We ran harmonic transition-state theory on RPBE//rev-vdW-DF2 on the reaction Ir(MeCp)(cod)* + O* → Ir(MeCp)* + cyclo[CH(O)CH2CH2CHCHCH2CH2CH]* on Ir(100) (cod: 1,5-cyclooctadiene) (remark: the path may rise further; only an estimate, as no saddle converged; further bonds break past the saddle) and found that its log10 of the forward rate constant in s⁻¹ at 200 °C, per site at unit coverages is -6.5, its log10 of the forward rate constant in s⁻¹ at 300 °C, per site at unit coverages is -2.8, its log10 of the forward rate constant in s⁻¹ at 400 °C, per site at unit coverages is -0.3 and its log10 k$_{b}$ (s⁻¹ per site, unit coverages) at 300 °C is -20.1.